Computed values

Ru(0001), with a full layer of H in fcc hollows, surface Ru atom (bonded to 4 H and 9 Ru; 0.1 Å above the adsorbate-free surface's top heavy atom) beside adsorbed atomic H, coverage 0.99 per nm²
functional: PBEsol ΔSCF on r2SCAN+rVV10 geometries
Ru 3d5/2 BE (vs. E$_F$, one-point calibration to experiment): 279.93 eV
ΔE$_B$(Ru 3d5/2) relative to the substrate line: -0.07 eV